Computed values

crystal; symmetry; system; functional; computed band-gap energy [eV]
Fe3Ni; R-3m; (0001) surface, 4.0 Å film; HISS; 0.00